- ClIN2Si2 [Pc]: HSE06 computed band gap 5.01 eV
- CuHS [R3m]: HSE06 computed band gap 2.12 eV
- ClNbO2 [P21/m]: HSE06 computed band gap 3.43 eV
- CsSbZn [P63/mmc]: r2SCAN computed band gap 0.84 eV
- Na4HfMo4O16 [I41/a]: HSE06 computed band gap 5.10 eV
- AlO6SbSr2 [R-3]: r2SCAN computed band gap 3.19 eV
- Cd2PSbSr [P21/m]: HSE06 computed band gap 0.68 eV
- CeKO6SbSr [R3]: HSE06 computed band gap 4.00 eV
- CTi7 [P-3m1]: r2SCAN computed band gap 0.00 eV
- wolframite-type O4ScTa: DD-r2SCANH with spin-orbit coupling computed band gap 6.60 eV
- NaIO3 [Pnma]: HSE06 computed band gap 5.11 eV
- O8RbS2Sc [C2/m]: HSE06 computed band gap 6.55 eV
- N5Nb2Ta [Cmc21]: HSE06 computed band gap 1.90 eV
- PtTc2 [R-3m]: PBE computed band gap 0.00 eV
- AlBaPd [Pbcm]: r2SCAN computed band gap 0.00 eV
- O4SiTe [Pnma]: HSE06 computed band gap 5.02 eV